Simulation summary

[PBEsol ΔSCF on r²SCAN+rVV10 geometries] fluorinated bixbyite Y2O3(111), with 3.1 bridging F per nm², surface Y atom (bonded to 4 O and 2 F, and to Cl of the adsorbate; 0.9 Å below the adsorbate-free surface's top heavy atom) beside reacted SiMe3Cl (split into C3H9Si (on O) and Cl (on Y)), coverage 0.52 per nm² (remark: its lab check passed, but had no case like this; its calibration, in a metal, may not carry over; other products may be lower; less sure for a transition metal in a compound): core-level Y 3d5/2 binding energy (from the vacuum level of the adsorbate-free surface, calibrated to one measured line) = 161.50 eV